DFT (PBEsol) predicts that NaCl-type Zn0.67Mg0.33O with sodium substituting for 8.33% of the cations and charge-balancing vacancies at 4.17% of the oxygen positions (no applied stress, one SQS realization with cell contents Zn28Mg16Na4O46) (remark: the same calculation in r2SCAN+rVV10 missed its lab check) has a total energy relative to the wurtzite structure of 10.9 meV per formula unit.